DFT results

1. bixbyite In<sub>2</sub>O<sub>3</sub>, nearest-neighbor Zn<sub>In</sub>–N<sub>O</sub> pair, charge +3, spin 1/2, on the In site with 6 O at a mean 2.19 Å, about C1 symmetry, nucleus: In with 5 O at 2.07 to 2.17 Å, 3.69 Å from the atom with the most spin: HSE06 (remark: the isotropic part lacks core polarization) isotropic hyperfine coupling constant a<sub>iso</sub> for ¹¹⁵In -6.39 MHz, b(¹¹⁵In) (A∥ = a + 2b) 0.42 MHz
2. PdSi in Pnma, free-standing 0.57 nm diameter [010] nanowire, 6-atom Pd<sub>3</sub>Si<sub>3</sub> repeat unit: r²SCAN broken-bond fraction of the ideal bulk-truncated structure (bulk bonds ≤ 2.93 Å) 48 %, undercoordinated atom fraction (as cut, before relaxation) 100 %
3. monoclinic HfO<sub>2</sub>, nearest-neighbor Ta<sub>Hf</sub>–Sc<sub>Hf</sub> pair, most stable configuration of each charge state: HSEsol (remark: the supercell may bias an open shell's anisotropy; not checked against measurements) lowest diagonal component of the elastic dipole tensor in its principal axes, for charge state +1 and a Fermi level at the valence band edge (positive if it swells the crystal) -9.1 eV, middle eigenvalue of the elastic dipole tensor, charge state +1, E<sub>F</sub> at the valence band maximum (positive for lattice expansion) -4.5 eV, largest principal value of the elastic dipole tensor in charge state +1 with the Fermi level at the VBM (positive for lattice expansion) -2.9 eV
4. α-cristobalite SiO2(101) with 4.9 single silanols per nm², band of the Mo-C stretch of CH2 bonded to C and Mo (one mode per cell) at the reacting site after the step O-MoCl4* + AlEt3 → O-MoEtCl3* + AlEt2Cl (earlier: MoCl5 binds at O-H and loses Cl as HCl), 1.6 nm² cell: PBEsol (remark: another conformer than in r2SCAN+rVV10; the product may have lower forms) mean internuclear distance r of the bonds taking part in the stretch 2.095 Å
5. SiC in P6<sub>3</sub>mc, 6H phase, stretched in the [2-1-10] direction, transverse and shear stresses relaxed: RPBE (remark: the same calculation in r2SCAN missed its lab check) ideal tensile strength (first maximum of the true stress) 52.6 GPa
6. In-Ga-O in the amorphous phase (In:Ga at. ratio 1:2), Ga atom (bonded to 4 O at 1.79 to 1.91 Å), defect-free, melt-quenched sample 8: HSE06 on r2SCAN geometries (remark: such values missed their lab check; a learned potential made the glass; the sign means little, as η is near 1) ⁷¹Ga quadrupolar coupling constant C_Q 12.1 MHz
7. AlH(CH<sub>3</sub>)<sub>2</sub>(a) → Al(CH<sub>3</sub>)<sub>2</sub>(a) + H(a) on Al-terminated Al<sub>3</sub>Ta(110) predosed to a coverage of 5.7 I atoms/nm², simulation cell of 1.4 nm² in the surface plane: optB88-vdW//rev-vdW-DF2 (remark: the same calculation in rev-vdW-DF2 missed its lab check on clean surfaces' barriers; any barrier to entering the layer is left out) apparent activation barrier, referenced to the gas-phase reactant -1.11 eV
8. reaction Ru(dmbd)(CO)<sub>3</sub>* → Ru(CH<sub>3</sub>C(CH)C(CH<sub>2</sub>)CH<sub>3</sub>)(CO)<sub>3</sub>* + H* on Ru(0001) precovered with 7.5 CO per nm², 1.59 nm² cell, dmbd: 2,3-dimethylbutadiene: r2SCAN+rVV10//rev-vdW-DF2 (remark: the same calculation in rev-vdW-DF2 missed its lab check on clean surfaces' barriers; the barrier may be too high, as the path starts above the reactants' lowest state; only an estimate, as no saddle converged; it binds differently on the clean surface) ΔΔE_TS (covered − clean, each vs. gas phase) 1.32 eV
9. Ge–Ge bond scission in Ge(OH)<sub>3</sub>-GeH<sub>3</sub> (Ge cluster model) by aqueous HF<sub>2</sub>⁻ in the presence of NH<sub>4</sub>⁺, 3 more waters included explicitly, 1 mol dm⁻³ etchant with its components already associated, proceeds associatively: r2SCAN-D4/SMD//B3LYP-D4 (remark: this method missed its lab check) free energy of the product complex with respect to the isolated reactants at 25 °C -11.0 kJ/mol
10. the reactant complex of the gas-phase protolysis RhCl(CO)2 + CH3CH2OH → Rh(CH3CH2O)(CO)2 + HCl, singlet: ωB97M-V//ωB97X-D3(BJ) (remark: not checked against measurements) enthalpy minus the summed enthalpies of the isolated reactants, all at 298 K -123.8 kJ/mol
11. zinc-blende InP in F-43m, nearest-neighbor P<sub>In</sub>–N<sub>P</sub> pair, charge 0, C3v symmetry, local vibrational mode: the 2nd highest of 7 found about its light atoms, 2-fold degenerate: HSE06 at r2SCAN's lattice (remark: further local modes may be missing) harmonic mode frequency ω (64-site supercell, Brillouin zone sampled at one point) 394 cm⁻¹
12. F/AlN(0001) at θ = 0.75 F per surface Al, N atom (bonded to 3 H, and to Al of the surface; donating 3 H bonds to F) of intact adsorbed NH3, adsorption density 1.00 nm⁻²: r2SCAN on r2SCAN+rVV10 geometries (remark: the slab has an unscreened polarization field; a bond of the surface opens) Bader charge on N in the ground state -1.49 e, final-state partial charge on N from Bader analysis, including the charge of the core hole -1.43 e, Bader electrons gained by the adsorbate upon core-hole creation (overestimates the charge transfer) 0.17
13. monoclinic ZrO<sub>2</sub>, Rh<sub>Zr</sub> defect, charge -2, spin 1/2, about C1 symmetry, nucleus: O with 3 Zr at 2.08 to 2.16 Å, 2.56 Å from the atom with the most spin: HSE06 (remark: this charge is never the stable one) ¹⁷O HFC principal value A<sub>ii</sub> (lowest in magnitude) -31.5 MHz, ¹⁷O HFC principal value A<sub>ii</sub> (second largest in magnitude) -31.5 MHz, ¹⁷O principal hyperfine coupling constant (largest in magnitude) -44.8 MHz, core spin-polarisation contribution to A<sub>iso</sub>(¹⁷O) 2.90 MHz
14. hydroxylated anatase TiO<sub>2</sub> (001) facet with 4.7 singly coordinated OH groups per nm², Si atom (in C7H20NSi, which has no bond to the surface; bonded to 3 C and N) of reacted SiMe3(NEt2) (turned into C7H20NSi (with H from the slab, with no bond to the surface)), adsorption density 0.78 nm⁻²: PBEsol ΔSCF on r2SCAN+rVV10 geometries (remark: not checked against measurements; the real surface's full reconstruction is left out; other products may be lower) core-level Si 2p3/2 binding-energy shift (relative to Si bonded to N and 3 C in gaseous SiMe3(NEt2)) 1.45 eV
15. bilayer of α-In2Se3-type Al2Se3 (fourfold side down) in AbBcA BaAcB stacking, stacking sequence read from the bottom up, capital letters denote anions: rev-vdW-DF2 (remark: not checked against measurements; rough, as the gap is nearly or fully closed) valence band edge referenced to the upper vacuum level -6.632 eV, conduction band minimum relative to the top vacuum level -6.540 eV
16. LiIr3 in Imm2: PBEsol (remark: not checked against measurements) product of bulk resistivity and electron mean free path for current along a, with constant mean free path 5.51 ×10⁻¹⁶ Ω m², product of bulk resistivity and electron mean free path for current along b, with constant mean free path 10.7 ×10⁻¹⁶ Ω m², ρλ along the c axis at constant λ 8.54 ×10⁻¹⁶ Ω m², directionally averaged resistivity–mean free path product, constant-λ approximation 7.65 ×10⁻¹⁶ Ω m²
17. Langmuir–Hinshelwood step WCl<sub>6</sub>* + Si* → WCl<sub>5</sub>* + SiCl* on Si-precovered (14.5 Si per nm²), Si-terminated tetragonal WSi<sub>2</sub>(112), simulation cell of 1.24 nm² in the surface plane: rev-vdW-DF2 (remark: this method puts whole depositions too far uphill; the layer rearranges into a lower form than its reference; an adsorbed state may be short-lived; the surface itself rearranges; the search may have missed a lower arrangement of the layer) reaction energy for separately adsorbed reactants and products -1.45 eV
18. Ir in Fm-3m, cleavage through a sheet of Al on Ir sites in the (111) plane, aluminum sheet concentration 3.91/nm², equivalent to 1 in every 4 primitive planar cells, neutral supercell, split at an interlayer distance of 2.22 Å: r²SCAN (remark: not checked against measurements) relaxed work of separation W<sub>sep</sub> (both surfaces combined) 5.01 J m-2
19. β-Si<sub>3</sub>N<sub>4</sub>(0001) slab capped with 6.0 NH<sub>2</sub>/nm² and 6.0 NH/nm², etch step (*N)SnF3 + HCl(g) → *NH + SnClF3(g) (HCl breaking the last Sn-N back bond; once the site has reacted with 2 HF; Sn in place of the reacting Si atom; the site also has a dative bond to *NH; the site also has a dative bond to *NH2), periodic slab with a lateral area of 1.50 nm²: transition-state theory on RPBE//r2SCAN+rVV10 (remark: r2SCAN+rVV10 missed its lab check on barriers; a higher saddle may lie on the way; a proton is already shared or passed in the adsorbed state; the saddle covers only a later part of the step) base-10 logarithm of the first-order rate constant in s⁻¹ for reaction of the adsorbed reactant at 25 °C -6.5, base-10 logarithm of the first-order rate constant in s⁻¹ for reaction of the adsorbed reactant at 250 °C 1.8, base-10 logarithm of the first-order rate constant in s⁻¹ for reaction of the adsorbed reactant at 600 °C 6.2
20. sapphire (Al<sub>2</sub>O<sub>3</sub>), Ru<sub>i</sub> defect, charge -1, spin 1/2, about C1 symmetry, nucleus: Al with 6 O at 1.80 to 1.99 Å, 4.55 Å from the atom with the most spin: r2SCAN on HSE06 geometries (remark: this charge is never the stable one) ²⁷Al quadrupolar coupling constant -4.76 MHz, Voronoi atomic spin population ρ 0.008 electrons
21. fluorine diffusion from below toward the Rh(100) surface, 1.7 F·nm⁻², most stable 2.15–4.3 Å subsurface site → most stable surface site: RPBE + harmonic transition-state theory on rescaled rev-vdW-DF2 geometries and vibrations (remark: not checked against measurements; the saddle leads to a state with a displaced host atom) log10 of the rate coefficient in 1/s at 200 °C 13.0, log10 of the rate coefficient in 1/s at 300 °C 13.1, log10 of the rate coefficient in 1/s at 400 °C 13.1
22. amorphous Ga-Zn oxide (Ga:Zn = 2:1), O atom (bonded to 2 Ga and 1 Zn; 2.93 Å from the defect) at an O vacancy holding one H (charge -1; as H on metal; the missing O was bonded to 2 Ga and 2 Zn; nearest metals Ga at 1.6 Å, Ga at 2.1 Å, Zn at 2.4 Å, Zn at 3.3 Å and Zn at 3.4 Å): HSE06 on r2SCAN geometries (remark: such values missed their lab check; a learned potential made the glass; metals trap two of the electrons; includes a lasting rearrangement of the glass) ¹⁷O C_Q 5.68 MHz
23. uncovered amorphous InGaZnO<sub>4</sub> surface, one impact of a neutral 25 eV Cl atom, incidence along the surface normal, lateral distance 0.86 Å to the O atom 2.0 Å below the top and 1.02 Å to the Zn atom 2.0 Å below the top, slab temperature 0 K: PBEsol on r2SCAN geometries (remark: not checked against measurements; one trajectory, not a mean; a learned potential made the glass) residual energy change of the relaxed slab with the Cl and everything it emitted, at rest, versus the pristine slab and the isolated projectile 1.73 eV
24. zinc-blende BN, Si<sub>i</sub> defect, 1×10²⁰ cm⁻³ of defects in the +2 charge state, neglecting phonon-carrier scattering: r2SCAN + T-matrix and Boltzmann transport (remark: this method missed its lab check on dopants that give free carriers; the defect's scattering is probably a little low) lattice thermal conductivity κ<sub>L</sub> at 200 K 300 W m-1 K-1, lattice thermal conductivity κ<sub>L</sub> at 400 K 204 W m-1 K-1, lattice thermal conductivity κ<sub>L</sub> at 600 K 186 W m-1 K-1
25. bare GaN(10-10), gain peak (mostly the antisymmetric C-H stretch of CH3 bonded to N; the lower in wavenumber of 2 such) in the infrared difference spectrum (after less before, reacting groups only, field normal to the surface, 20 cm-1 line width) of the step SiMe3(NMe2) → SiMe3* + NMe2*, 1.0 nm² cell: r2SCAN+rVV10 (remark: the product may have lower forms) vibrational frequency in the harmonic approximation 2965 cm⁻¹
26. In_Zr substitutional defect in amorphous Zr<sub>41</sub>Si<sub>11</sub>N<sub>48</sub>, avg. over sites: r²SCAN (remark: a learned potential made the glass) In Bader charge 1.40 e, volume of the Bader basin of In 14.8 Å^3, In magnetic moment 0 Bohr magnetons, distance from In to its nearest neighbor 2.16 Å
27. polar orthorhombic (Pca21) HfO2 with Gd on 12.5% of the cation sites and F on 6.25% of the anion sites, stress-free, one quasi-random Hf28Gd4O60F4 cell, lowest unconstrained path found for polarization reversal in 32 formula units: LDA (remark: not checked against measurements) transition-state energy for polarization switching, relative to the initial polar state 59.3 meV per formula unit
28. In-Zn-O in the amorphous phase (In:Zn at. ratio 5:1), O atom (bonded to 3 In and 1 Zn; 3.24 Å from the defect) at an O vacancy (charge +2; the missing O was bonded to 2 In and 1 Zn; nearest metals Zn at 2.3 Å, In at 2.3 Å, In at 2.5 Å, Zn at 3.0 Å and Zn at 3.1 Å): r²SCAN (remark: such values missed their lab check; a learned potential made the glass) ¹⁷O C_Q 2.55 MHz, EFG asymmetry parameter η 0.50
29. W on the Ru site at the coincidence interface between RuAl(110) and Ti-terminated TiN(111), one solute per 1.64 nm² of interface, lattice-matched at 13:21 surface cells with a 11.3° twist, mismatch strain of 1.7% and -1.2% taken up by TiN: PBEsol (remark: not checked against measurements; an idealized interface, with no sites tried inside the TiN) min E<sub>seg</sub> vs. substitutional solute in bulk RuAl (E<sub>seg</sub> < 0: segregation favored) -0.02 eV
30. C diffusion along the coincidence interface of Mo(110) with bcc Ta(110), 9:8 surface cells in registry, relative rotation 19.5°, tantalum strained by 1.1% and 1.1%: RPBE (remark: the same calculation in r2SCAN missed its lab check; an idealized interface; metastable, as the host can rebuild around the defect; the defect probably lies lower away from the interface; an atom of the conductor has entered the other material) excess energy of C on an interstitial site over the most favorable C configuration there 0.00 eV
31. an O vacancy in amorphous In-Ga-Zn oxide (In:Ga:Zn = 2:1:1), 171-atom sample no. 4: DD-PBE0 (remark: a learned potential made the glass; not checked against measurements; corrected for the glass's own relaxation) E<sub>CBM</sub> − ε(+2/0), each charge state in its own ground-state site 0.01 eV
32. In-Ga-O in the amorphous phase (In:Ga at. ratio 3:1), O atom (bonded to 3 In and 1 Ga; 2.99 Å from the defect) at an O vacancy holding two H (charge 0; as two H on metals; the missing O was bonded to 2 In and 2 Ga; nearest metals Ga at 1.8 Å, In at 2.3 Å, Ga at 2.5 Å, In at 2.6 Å and Ga at 3.5 Å): HSE06 on r2SCAN geometries (remark: such values missed their lab check; a learned potential made the glass) ¹⁷O C_Q -3.25 MHz